Simulation summary

At the PBEsol on HSE06 geometries level, the model's 14 Zr atoms bonded to seven O in the amorphous ZrO2 in a stack of ZrO₂ on Si(001) with an interfacial SiO₂ layer (remark: atoms' shifts narrowly missed their lab check; one small model of the interface) shows an average initial-state zirconium 3d core-level binding energy shift with respect to the mean line position within the amorphous ZrO₂ of -0.01 eV, a minimum Zr 3d binding-energy shift in the initial-state approximation, referenced to the mean line inside the amorphous ZrO₂ layer of -0.30 eV and a highest initial-state Zr 3d binding energy shift with respect to the average inside the a-ZrO₂ of 0.34 eV.
At the PBEsol on HSE06 geometries level, the model's 3 Zr atoms bonded to eight O in the amorphous ZrO2 in a stack of amorphous ZrO₂/amorphous Al₂O₃ heterostructure (remark: atoms' shifts narrowly missed their lab check; one small model of the interface) shows an average initial-state zirconium 3d core-level binding energy shift with respect to the mean line position within the amorphous ZrO₂ of 0.22 eV, a minimum Zr 3d binding-energy shift in the initial-state approximation, referenced to the mean line inside the amorphous ZrO₂ layer of 0.07 eV and a highest initial-state Zr 3d binding energy shift with respect to the average inside the a-ZrO₂ of 0.36 eV.